Task: estimate the DFT (r2SCAN) result for Sc<sub>2</sub>HfZn<sub>8</sub> (C2/m, No. 12).
Answer: absorption cross section per unit volume of a small sphere in water from 400 to 700 nm 16 μm²/μm³ and absorption cross section per unit volume of a small sphere in water from 700 to 1350 nm 5.3 μm²/μm³

Task: estimate the r2SCAN+rVV10 result for Sr2ZnP2 (Cmc21).
Answer: hole effective mass along the a axis 0.23 mₑ, hole effective mass along b 0.97 mₑ and m<sub>h</sub>* along c 1.3 mₑ

Q: What does r2SCAN+U give for Ca<sub>8</sub>Fe<sub>5</sub>W<sub>3</sub>O<sub>24</sub> (P-1, No. 2)?
A: The magnetic polarization J is 0.35 T and the spin polarization at the Fermi level is -100 %.

Task: estimate the r2SCAN+rVV10 result for CHN5O2 (P21).
Answer: Bader partial charge averaged over C sites 1.46 e, Bader partial charge averaged over H sites 0.56 e, Bader partial charge averaged over O sites -0.46 e and Bader partial charge averaged over N sites -0.22 e

Q: What does DFT (r2SCAN) give for AmOF (R-3m, No. 166)?
A: The ab-plane hole mass is 9.1 mₑ.

Task: estimate the hybrid DFT (HSE06) result for C<sub>30</sub>H<sub>26</sub>N<sub>4</sub>S<sub>4</sub> (P-1, No. 2).
Answer: computed energy band gap 3.92 eV

Q: What does r2SCAN+U give for Sr2CuWO6 (I4/mmm)?
A: The computed energy band gap is 2.15 eV.

Q: What does hybrid DFT (HSE06) give for Ag<sub>3</sub>Pd<sub>3</sub>IrO<sub>8</sub> (C2/m, No. 12)?
A: The computed smallest valence-to-conduction band separation at the same k-point is 0.84 eV.